Task: estimate the PBEsol result for HfVN$_2$F$_2$ (Pm) (+1.5% shear strain between [100] and [010]).
Answer: mean distance to the nearest neighbour 1.967 Å, shortest distance from Hf to its first shell of neighbours 2.008 Å and longest distance from Hf to its first shell of neighbours 2.241 Å

Q: What does PBE+D3(BJ) give for ordered Hf$_{0.5}$Zr$_{0.5}$Br$_4$ (P2) (on the lattice of HfZrCl8)?
A: The mean distance to the nearest neighbour is 2.523 Å and the mean distance from the Br site to its first shell of neighbours is 2.615 Å.

Task: estimate the PBEsol result for Au$_3$Zn (Pm$\bar{3}$m) (on the lattice of Au3Cd).
Answer: mean distance to the nearest neighbour 2.916 Å and mean distance from the Zn site to its 12 nearest neighbours 2.916 Å

Task: estimate the PBEsol result for cubic perovskite SrTiO$_3$ (+1.5% biaxial strain in the (001) plane, other dimensions held).
Answer: mean distance to the nearest neighbour 2.125 Å, shortest distance from Ti to its first shell of neighbours 1.948 Å and longest distance from Ti to its first shell of neighbours 1.977 Å

Task: estimate the PBE result for La$_4$PbSb$_2$ (I$\bar{4}$2d) (+2.4% biaxial strain in the (001) plane, other dimensions held).
Answer: mean distance to the nearest neighbour 3.268 Å, shortest distance from La to its first shell of neighbours 3.255 Å and longest distance from La to its first shell of neighbours 3.899 Å

Q: What does rev-vdW-DF2 give for MnCl2 (C2/m) (+1.5% shear strain between [100] and [010])?
A: The mean distance to the nearest neighbour is 2.514 Å, the shortest distance from Cl to its first shell of neighbours is 2.514 Å and the longest distance from Cl to its first shell of neighbours is 2.530 Å.

Q: What does PBE give for ordered Ge$_{0.5}$Si$_{0.5}$O$_2$ (P2$_1$) (on the lattice of SnSiO4)?
A: The mean distance to the nearest neighbour is 1.674 Å and the mean distance from the Ge site to its 4 nearest neighbours is 1.763 Å.

Q: What does PBE give for a freestanding sheet of SnSe$_2$ (+2.4% uniaxial strain in its plane, at right angles to a shortest lattice vector, other dimensions held)?
A: The mean distance to the nearest neighbour is 2.748 Å, the height between the outermost atoms is 3.163 Å, the shortest distance from Se to its first shell of neighbours is 2.748 Å and the longest distance from Se to its first shell of neighbours is 2.780 Å.

Q: What does PBEsol give for ordered PtIn$_{1.5}$Al$_{0.5}$ (Cmmm) (-4.5% biaxial strain in the (001) plane, other dimensions held)?
A: The mean distance to the nearest neighbour is 2.571 Å, the shortest distance from Pt to its first shell of neighbours is 2.493 Å and the longest distance from Pt to its first shell of neighbours is 2.738 Å.

Q: What does PBEsol give for ScNbO$_4$ (P2$_1$) (on the lattice of YNbO4)?
A: The mean distance to the nearest neighbour is 2.013 Å and the mean distance from the Sc site to its 7 nearest neighbours is 2.229 Å.

Task: estimate the PBEsol result for a sheet of AsP (-1.5% biaxial strain in its plane).
Answer: mean distance to the nearest neighbour 2.284 Å, height between the outermost atoms 2.398 Å, shortest distance from P to its first shell of neighbours 2.202 Å and longest distance from P to its first shell of neighbours 2.366 Å

Q: What does PBE give for 51R-SiC (+4.5% biaxial strain in the (0001) plane, other dimensions held)?
A: The mean distance to the nearest neighbour is 1.916 Å, the shortest distance from Si to its first shell of neighbours is 1.912 Å and the longest distance from Si to its first shell of neighbours is 1.968 Å.

Task: estimate the PBE result for ordered Ba$_{0.5}$Sr$_{0.5}$Pd$_2$Sb$_2$ (C2/m) (on the lattice of BaSrPd4As4).
Answer: mean distance to the nearest neighbour 2.710 Å and mean distance from the Sb site to its 5 nearest neighbours 2.621 Å

Task: estimate the PBE result for a freestanding sheet of AsSbSeTe$_2$.
Answer: mean distance to the nearest neighbour 2.902 Å, height between the outermost atoms 6.869 Å, lattice constant a 4.097 Å and mean distance from the As site to its 6 nearest neighbours 2.863 Å

Q: What does PBEsol give for KYHf$_2$O$_6$ (P4/mmm) (on the lattice of KLaHf2O6)?
A: The mean distance to the nearest neighbour is 2.194 Å and the mean distance from the Y site to its 12 nearest neighbours is 2.728 Å.

Task: estimate the PBE result for ordered Sn$_{0.5}$Ge$_{0.5}$Se$_{0.5}$Te$_{0.5}$ (R3m) (+3.38% shear strain between [0001] and [1-100]).
Answer: mean distance to the nearest neighbour 2.858 Å, shortest distance from Te to its first shell of neighbours 2.858 Å and longest distance from Te to its first shell of neighbours 2.903 Å

Q: What does PBEsol give for TiMoN$_2$ (P6$_3$/mmc) (+2% biaxial strain in the (0001) plane, other dimensions held)?
A: The mean distance to the nearest neighbour is 2.162 Å, the shortest distance from Ti to its first shell of neighbours is 2.154 Å and the longest distance from Ti to its first shell of neighbours is 2.154 Å.

Q: What does PBEsol give for TiSnS$_4$ (Imma) (+1.8% shear strain between [010] and [001])?
A: The mean distance to the nearest neighbour is 2.454 Å, the shortest distance from Sn to its first shell of neighbours is 2.543 Å and the longest distance from Sn to its first shell of neighbours is 2.616 Å.

Task: estimate the rev-vdW-DF2 result for PbSnS$_2$ (P4mm) (on the lattice of CdSnS2).
Answer: mean distance to the nearest neighbour 2.784 Å and mean distance from the Pb site to its 4 nearest neighbours 2.873 Å

Task: estimate the r²SCAN result for rhombohedral KNbO$_3$ (remark: doubtful).
Answer: mean distance to the nearest neighbour 2.066 Å

Q: What does PBEsol give for CuScO2 (R3m) (on the lattice of CuGaO2)?
A: The mean distance to the nearest neighbour is 1.938 Å and the mean distance from the Sc site to its 4 nearest neighbours is 1.981 Å.

Task: estimate the PBE result for ordered Ta$_{0.5}$Nb$_{0.5}$Co$_3$ (P4/mmm) (+1.8% shear strain between [110] and [001]).
Answer: mean distance to the nearest neighbour 2.550 Å, shortest distance from Co to its first shell of neighbours 2.549 Å and longest distance from Co to its first shell of neighbours 2.586 Å

Q: What does PBE give for perovskite BaZrS3 (Pnma) (-4.5% biaxial strain in the (010) plane, other dimensions held)?
A: The mean distance to the nearest neighbour is 2.600 Å, the shortest distance from Ba to its first shell of neighbours is 3.038 Å and the longest distance from Ba to its first shell of neighbours is 3.458 Å.

Task: estimate the PBEsol result for TaVO$_5$ (P2/m) (+3% biaxial strain in the (001) plane, other dimensions held).
Answer: mean distance to the nearest neighbour 1.789 Å, shortest distance from O to its first shell of neighbours 1.660 Å and longest distance from O to its first shell of neighbours 1.965 Å

Q: What does LDA give for ZrTiSi4 (Amm2) (-3.6% biaxial strain in the (100) plane, other dimensions held)?
A: The mean distance to the nearest neighbour is 2.474 Å, the shortest distance from Si to its first shell of neighbours is 2.372 Å and the longest distance from Si to its first shell of neighbours is 2.992 Å.

Q: What does PBE give for a freestanding sheet of TiSSe?
A: The mean distance to the nearest neighbour is 2.468 Å, the height between the outermost atoms is 2.961 Å, the lattice constant a is 3.476 Å and the mean distance from the Ti site to its 6 nearest neighbours is 2.497 Å.

Q: What does PBE give for Si2CGe (R3m) (+1% uniaxial strain along [0001], other dimensions held)?
A: The mean distance to the nearest neighbour is 2.057 Å, the shortest distance from Si to its first shell of neighbours is 1.927 Å and the longest distance from Si to its first shell of neighbours is 2.070 Å.

Task: estimate the PBEsol result for CdCuZnTe$_3$ (Imm2) (+1% uniaxial strain along [010], other dimensions held).
Answer: mean distance to the nearest neighbour 2.615 Å, shortest distance from Cd to its first shell of neighbours 2.792 Å and longest distance from Cd to its first shell of neighbours 2.800 Å

Task: estimate the LDA result for Ti$_4$CdSnC$_2$ (P$\bar{6}$m2) (on the lattice of Zr4CdSnC2).
Answer: mean distance to the nearest neighbour 2.441 Å and mean distance from the Ti site to its 3 nearest neighbours 2.186 Å

Q: What does r²SCAN give for a freestanding sheet of C (+1.6% biaxial strain in its plane)?
A: The mean distance to the nearest neighbour is 1.442 Å, the height between the outermost atoms is 0.000 Å, the shortest distance from C to its first shell of neighbours is 1.442 Å and the longest distance from C to its first shell of neighbours is 1.442 Å.

Task: estimate the PBE result for GeSc$_2$S$_2$Te$_2$ (I$\bar{4}$m2) (on the lattice of GeAs2S2Te2).
Answer: mean distance to the nearest neighbour 2.689 Å and mean distance from the Sc site to its 6 nearest neighbours 2.791 Å

Q: What does PBE give for ordered Sc$_{0.75}$In$_{0.25}$N (P$\bar{4}$3m) (+1% biaxial strain in the (111) plane, other dimensions held)?
A: The mean distance to the nearest neighbour is 2.134 Å, the shortest distance from N to its first shell of neighbours is 2.121 Å and the longest distance from N to its first shell of neighbours is 2.217 Å.